Computed values

rev-vdW-DF2 run on adsorbed Ta(CH₃O)₂N on ε-TaN(10-11) (N termination) finished: Ta–N bond distance in the adsorbate = 1.92 Å